Calculated properties

(20-21)-oriented LiHg3 surface (space group P63/mmc)
functional: DFT-r2SCAN
surface formation energy: 0.38 J/m2

(100)-oriented Cu2GaAlS4 surface (space group I-4)
functional: r²SCAN+rVV10
surface formation energy: 1.16 J/m2

(11-20)-oriented Hf6NiBi2 surface (space group P-62m), non-spin-polarized
functional: DFT-r2SCAN
surface formation energy: 1.50 J/m2

(100)-oriented Sc3AsTe3 surface (space group P21/m)
functional: DFT-r2SCAN
surface formation energy: 0.31 J/m2

Th2ScGa2 (space group P4/mbm), (310) surface
functional: DFT-r2SCAN
surface formation energy: 1.44 J/m2

(103)-oriented ScRh2Sn2 surface (space group P4/nmm)
functional: DFT-r2SCAN
remark: perhaps lowered by a distortion
surface formation energy: 0.75 J/m2

(111)-oriented Nb3Ir5 surface (space group Cmmm)
functional: DFT-r2SCAN
surface formation energy: 2.82 J/m2

(0001)-oriented LaGaTe2 surface (space group R-3m)
functional: DFT-r2SCAN
surface formation energy: 0.14 J/m2

(010)-oriented Mn5Ga surface (space group Cmmm)
functional: DFT-r2SCAN
surface formation energy: 1.65 J/m2

(210)-oriented pyrochlore mercury pyroantimonate surface
functional: DFT-PBEsol
surface formation energy: 1.33 J/m2

(001)-oriented Ga3SbTe3 surface (space group Cm)
functional: r²SCAN+rVV10
remark: may be polar
surface formation energy: 0.53 J/m2

(211)-oriented Dy2Ir2Sn surface (space group P4/mbm)
functional: DFT-r2SCAN
remark: perhaps lowered by a distortion
surface formation energy: 1.13 J/m2

(21-34)-oriented ordered NaI0.5Cl0.5 surface (space group R-3m)
functional: r²SCAN+rVV10
surface formation energy: 0.28 J/m2

MgAl2S4 (space group Pnma), (100) surface
functional: r²SCAN+rVV10
surface formation energy: 0.71 J/m2

(101)-oriented Cu8Mg4Ge4PTe15 surface (space group Cm)
functional: DFT-r2SCAN
surface formation energy: 0.40 J/m2

(118)-oriented ZrPt2In7 surface (space group I4/mmm)
functional: DFT-r2SCAN
surface formation energy: 0.91 J/m2